When Mg2CuGa2 [C2/m] is calculated with r²SCAN, the nearest neighbours (Cu–Ga) is 2.40 Å, the nearest neighbours (Mg–Ga) is 2.77 Å and the nearest neighbours (Mg–Cu) is 2.84 Å.
We ran r²SCAN on ScZrSe2 [Imm2] and found that its plasma frequency is 2.09 eV, its rms Fermi velocity is 3.18 ×10⁵ m/s, its resistivity times mean free path is 39.5 ×10⁻¹⁶ Ω m², its lowest plasma frequency is 1.40 eV, its highest plasma frequency is 2.60 eV and its resistivity times mean free path along best axis is 25.8 ×10⁻¹⁶ Ω m².
When Pd2Pt4Sn [P1] is calculated with r²SCAN, the volume is 15.8 Å³ per atom.
We ran r2SCAN+rVV10 on K3Pa3PuTe8 [R-3m] and found that its formation energy is -1.20 eV per atom.
We ran r²SCAN on Ag3Ga2Al [Pmmn] and found that its electrons per atom (filled shells, Ag 4d) is 9.8, its band centre from the Fermi level (filled shells, Ag 4d) is -5.55 eV, its electrons per atom (filled shells, Ga 4s) is 1.3, its band centre from the Fermi level (filled shells, Ga 4s) is -6.12 eV, its electrons per atom (filled shells, Ga 4p) is 2.3 and its band centre from the Fermi level (filled shells, Ga 4p) is -4.07 eV.
When Si2BP [I-42d] is calculated with r²SCAN, the bulk modulus is 126 GPa.
We ran r2SCAN+rVV10 on Na3Ca3AlSb4 [P63mc] and found that its mean Bader charge (Na) is 0.81 e, its mean Bader charge (Ca) is 1.41 e, its mean Bader charge (Al) is 1.70 e and its mean Bader charge (Sb) is -2.09 e.
When Ca2Pd3AuAl4 [P-4m2] is calculated with r²SCAN, the elastic constant (C11) is 126 GPa, the elastic constant (C12) is 59.0 GPa, the elastic constant (C13) is 89.1 GPa, the elastic constant (C33) is 111 GPa, the elastic constant (C44) is 26.8 GPa and the elastic constant (C66) is 15.7 GPa.